La2PRh6 [Fm-3m, No. 225] by DFT (r2SCAN) -> real part ε_1 of the complex permittivity for 633 nm light -0.10, ε_2 at 633 nm 20
BiC2GaHf4 [P-6m2, No. 187] by DFT (r2SCAN) -> real part ε_1 of the complex permittivity for 633 nm light -1.1, ε_2 at 633 nm 16